Simulation summary

The removal of one surface atom as H2O(g) on α-quartz SiO2(10-10) with 7.6 vicinal silanols per nm², after adsorbing 4.6 HCl per nm² (A = 1.31 nm² per surface cell) was studied in r2SCAN+rVV10 (remark: not checked against measurements; an upper bound), where its lowest removal energy found among the sites, with any ligands supplied by the surface equals 1.04 eV.